Simulation summary

Compound	System	Method	Remark	Result
clean (111) surface of copper	bis(cyclopentadienyl)dimethylhafnium adsorbed on a full inhibitor layer of pyridine (bound by pyridine → C5H4N* + ½ H2; 4.7 per nm²), 1.48 nm² cell, gas at 10 Pa	transition-state theory on r2SCAN+rVV10	not checked against measurements; with estimated vibrations	log10 θ$_{eq}$ of the intact molecule at 250 °C, neglecting reactions -8.8
amorphous WO3 with 4.1 OH per nm² (a model of tungsten's native oxide)	MoCl5 adsorbed on a full inhibitor layer of acetic acid (bound by AcOH + OH* → C2H3O2* + H2O; 3.4 per nm²), 1.46 nm² cell, gas at 10 Pa	transition-state theory on rev-vdW-DF2//r2SCAN+rVV10	not checked against measurements; one patch of a glass that a learned potential made; with estimated vibrations	log10 θ$_{eq}$ of the intact molecule at 400 °C, neglecting reactions -7.8